Calculated properties

r²SCAN ΔSCF on r²SCAN+rVV10 geometries gives a surface O atom (bonded to 3 Al, and to Hf of the adsorbate; 0.1 Å below the adsorbate-free surface's top heavy atom; one of 3 alike) beside intact adsorbed HfCl4 on pristine (0001) facet of α-phase Al2O3 (surface coverage 0.73 nm⁻²) (remark: its lab check passed, but had no case like this; at best metastable, as a reacted form is lower) a core-level O 1s binding energy (from the vacuum level of the adsorbate-free surface, calibrated to one measured line) of 536.47 eV, a core-level O 1s binding-energy shift (relative to the substrate's own line) of 1.13 eV, an initial-state part of the O 1s shift (relative to the substrate's own line) of 1.24 eV and a final-state (screening) part of the O 1s shift (relative to the substrate's own line) of -0.11 eV. r²SCAN ΔSCF on r²SCAN+rVV10 geometries gives an O atom (in C9H24HfN3O3; bonded to O and C, and to Hf of the surface) of the adsorbed product of the step O-Hf(NEtMe)3* + O3 → O-Hf(NEtMe)2(NMeCHMe-OOOH)* (earlier: Hf(NEtMe)4 binds at O-H and loses NEtMe as HNEtMe) on HfO2(-111) (monoclinic, hydroxylated, 2.3 terminal OH nm⁻² + 2.3 bridging OH nm⁻²) (surface coverage 0.76 nm⁻²) (remark: its lab check passed, but had no case like this; the product may have lower forms; less sure, as electrons probably drifted into a level that the hole pulls down) a core-level O 1s binding energy (from the vacuum level of the adsorbate-free surface, calibrated to one measured line) of 538.25 eV, a core-level O 1s binding-energy shift (relative to the substrate's own line) of 3.05 eV and a final-state (screening) part of the O 1s shift (relative to the substrate's own line) of 0.13 eV. HSE06 ΔSCF on r²SCAN+rVV10 geometries gives a surface O atom (bonded to Si, and to Hf of the adsorbate; 0.3 Å below the adsorbate-free surface's top heavy atom) beside the adsorbed product of the step O-Hf(NEtMe)3* + MeNH2 → O-Hf(NHMe)(NEtMe)2* + HNEtMe (earlier: Hf(NEtMe)4 binds at O-H and loses NEtMe as HNEtMe) on α-cristobalite SiO2(101) with 4.9 single silanols per nm² (coverage 0.61 per nm²) (remark: its lab check passed, but had no case like this; the product may have lower forms) a core-level O 1s binding energy (from the vacuum level of the adsorbate-free surface, calibrated to one measured line) of 536.33 eV and a core-level O 1s binding-energy shift (relative to the substrate's own line) of -1.62 eV. r²SCAN ΔSCF gives an O atom (bonded to 3 W at 2.06 to 2.23 Å and 1 Hf at 2.06 Å; 1.2 Å outside the electrode's outer plane) in a stack of sandwich of m-phase HfO2(010) between tungsten (110) slabs (oxygen content raised by 5.6 atoms per nm²) (remark: atoms' shifts narrowly missed their lab check; one small model of the interface; the oxide's binding energies are probably too high) a core-level O 1s binding energy (from the Fermi level, calibrated to one measured line) of 531.37 eV. r²SCAN ΔSCF on r²SCAN+rVV10 geometries gives a surface O atom (bonded to Ga, and to W of the adsorbate; 0.2 Å below the adsorbate-free surface's top heavy atom) beside intact adsorbed WF6 on pristine surface of amorphous InGaZnO4 (surface coverage 0.86 nm⁻²) (remark: its lab check passed, but had no case like this; one small patch, and a learned potential made the glass; partly dissociated, with a bond stretched by over 18%; a bond of the surface opens) a core-level O 1s binding energy (from the vacuum level of the adsorbate-free surface, calibrated to one measured line) of 537.95 eV, a core-level O 1s binding-energy shift (relative to the substrate's own line) of 1.91 eV, an initial-state part of the O 1s shift (relative to the substrate's own line) of 1.54 eV and a final-state (screening) part of the O 1s shift (relative to the substrate's own line) of 0.37 eV. r²SCAN ΔSCF on r²SCAN+rVV10 geometries gives an O atom (in C6H15O3Si; bonded to C and Si, and to Si of the surface) of reacted Si(OEt)4 (split into C6H15O3Si (on Si) and C2H5O (on Si)) on clean Si(100)-p(2×2) surface with asymmetric dimers (surface coverage 0.85 nm⁻²) (remark: its lab check passed, but had no case like this; other products may be lower) a core-level O 1s binding energy (from the vacuum level of the adsorbate-free surface, calibrated to one measured line) of 539.17 eV. r²SCAN ΔSCF on r²SCAN+rVV10 geometries predicts that an O atom (bonded to C, and to 3 Mo of the surface) of intact adsorbed acetone on clean Mo(110) (surface coverage 0.89 nm⁻²) has a core-level O 1s binding energy (from the Fermi level, calibrated to one measured line) of 531.79 eV. HSE06 ΔSCF on r²SCAN+rVV10 geometries gives an O atom (bonded to C and Hf; one of 4 alike) of gaseous tetramethoxohafnium (Hf(OMe)4) (single molecule in vacuum) (remark: its lab check passed, but lacked some of these elements) a core-level O 1s binding energy (from the vacuum level, calibrated to one measured line) of 536.87 eV and a core-level O 1s binding-energy shift (relative to O bonded to 2 H in gaseous H2O) of -3.03 eV.